cubic PbF2(110) covered by face-centered cubic Au(110), lattice match 4 | r2SCAN+rVV10 (remark: this method failed a lab check: work of separation) | W_sep: 0.558 J/m^2
face-centered cubic Ac(111)/cubic Si(111) interface | r2SCAN+rVV10 with HSE06 band edges (remark: this method failed a lab check: a barrier's change between two metals on one substrate) | electron injection barrier: 0.389 eV | hole injection barrier: 0.727 eV
monoclinic ZrS3(001) covered by trigonal HfS2(0001) | r2SCAN+rVV10 | W_sep: 0.267 J/m^2 | shortest film–substrate distance: 3.42 Å | interface dipole barrier: 0.0851 eV
triclinic HfZrO4(101) [baddeleyite (-101)] covered by hexagonal ZnO(10-10) | r2SCAN+rVV10 | W_sep: 1.82 J/m^2 | shortest film–substrate distance: 2.00 Å | interface dipole barrier: -0.420 eV
Co on amorphous HfO2 | r2SCAN with HSE06 band edges (remark: a learned potential made the glass; doubtful) | hole injection barrier: 3.58 eV
Os3Ta on amorphous Al2O3 | r2SCAN with HSE06 band edges (remark: a learned potential made the glass; doubtful) | hole injection barrier: 3.89 eV
trigonal Li2ZrF6(10-10)/SiO2(100) [P4_12_12] heterointerface | r2SCAN+rVV10 with HSE06 band edges | valence band offset (Li2ZrF6 relative to SiO2): -2.56 eV | conduction band offset (Li2ZrF6 relative to SiO2): -1.13 eV
cubic ZnS(110) covered by body-centered cubic V(110) | r2SCAN+rVV10 | shortest film–substrate distance: 2.35 Å | interface dipole barrier: 0.369 eV
Fm-3m NaCl(100) on P4/nmm LaCuOSe(102) | r2SCAN+rVV10 | W_sep: 0.636 J/m^2 | shortest film–substrate distance: 2.29 Å | interface dipole barrier: -0.543 eV
orthorhombic Bi2TeO6(111) covered by face-centered cubic Al(111) | r2SCAN+rVV10 | shortest film–substrate distance: 1.70 Å | interface dipole barrier: 0.174 eV
hexagonal AlN(10-10) covered by tetragonal Mo2N(001) | r2SCAN+rVV10 (remark: this method failed a lab check: work of separation) | W_sep: 2.47 J/m^2
Fm-3m Co2FeAl(110) on Pnma CaSnO3(001) | r2SCAN+rVV10 | shortest film–substrate distance: 1.85 Å | interface dipole barrier: 1.28 eV
Sb–Ge(110) interface | r2SCAN meta-GGA | interface energy: 0.443 J/m^2
face-centered cubic Pd(111)/hexagonal WS2(0001) interface | r2SCAN+rVV10 with HSE06 band edges (remark: this method failed a lab check: a barrier's change between two metals on one substrate) | electron injection barrier: 0.936 eV | hole injection barrier: 0.568 eV
monolayer SnS2 stacked on monolayer HfS3 | r2SCAN+rVV10 with HSE06 band edges (remark: this method failed a lab check: barrier for holes) | valence band offset (HfS3 relative to SnS2): 0.789 eV
Fm-3m RbBr(100) on Fm-3m Rb2PtCl6(110), fit 3 | r2SCAN+rVV10 | W_sep: 0.131 J/m^2 | shortest film–substrate distance: 3.23 Å | interface dipole barrier: -0.319 eV
cubic BeS(110) covered by face-centered cubic Al(110) | r2SCAN+rVV10 (remark: this method failed a lab check: work of separation) | W_sep: 0.503 J/m^2
Gd3MgO in Pm-3m | r2SCAN meta-GGA (remark: the crystal is unstable) | −ΔE for reaction with Mg(s): 0.33 eV per Mg atom
MnO3Zn2 in Cmc2_1 | HSE06 hybrid DFT | calculated smallest direct band-gap energy Eg,dir: 1.99 eV
Fm-3m Ag(100) on I41/amd YPO4(100), fit 2 | r2SCAN+rVV10 (remark: this method failed a lab check: work of separation) | W_sep: 0.665 J/m^2
cubic HfC(100) covered by body-centered cubic W(100), lattice match 2 | r2SCAN+rVV10 | W_sep: 6.15 J/m^2 | shortest film–substrate distance: 2.07 Å | contact potential difference Φ(W) − Φ(HfC): 0.0297 eV
Fm-3m Pt(111) on P63mc InN(0001)B, fit 2 | r2SCAN+rVV10 with HSE06 band edges (remark: this method failed a lab check: a barrier's change between two metals on one substrate) | electron injection barrier: -0.639 eV | hole injection barrier: 1.32 eV
a-Mg0.6Al0.4O1.2–4H-SiC interface | r2SCAN meta-GGA (remark: a learned potential made the glass) | density of the insulating layer: 2.82 g/cc | ε∞ of the gate dielectric: 2.71
(113)-oriented Mg2PPd8 surface in P4/mmm | r2SCAN meta-GGA | work function: 4.70 eV